Simulation summary

We ran HSE on mercury on the gallium site (Hg(Ga)) (site 1 of 5) in As4Ga5InP2 (Pmm2) (1 out of 10) and found that its computed widest gap near the Fermi level is 1.111 eV and its computed gap between filled and empty levels is 0.000 eV.